Simulation summary

Formula & Symmetry & Case & Theory & Remark & Result \\
\hline
LaSi2TaO8 & I-4m2, tetragonal & - & DFT-r2SCAN & without LO-TO splitting & highest zone-center phonon frequency 1053 cm-1 \\
sodium germanate (Na2GeO3) & Cmc2_1, orthorhombic & at 20 GPa & mBJ & doubtful & hole mass (harmonic mean over directions) 1.957 m_e \\
Si2SeCTe5 & P3m1 & at 4 GPa & DFT-r2SCAN & doubtful: the cell's symmetry or starting geometry may have kept it from a lower structure & density of states within about 0.2 eV of the Fermi level 0.526 states/eV per atom \\
Rh3Te8 & R-3 & -0.75% uniaxial strain along [1-100] & DFT-PBE & - & density of states within about 0.4 eV of the Fermi level 0.338 states/eV per atom \\
MoS2 & - & sheet, +1.5% uniaxial strain along a shortest lattice vector & DFT-HSE06 & - & ionization energy 6.32 eV \\
ordered Cd0.5Zn0.5Te & I-42d, tetragonal & - & HSE06@PBE & - & calculated band gap 1.52 eV \\
Rb3Co2Ta3O12 & P-62m & - & PBE+U & - & volume 15.7 Å³/atom \\
AlBN2 & P3m1, trigonal & +2.25% shear strain between [1-100] and [11-20] & PET-MAD-S 1.6 (machine-learned potential) & without LO-TO splitting & highest zone-center phonon frequency 1047 cm-1 \\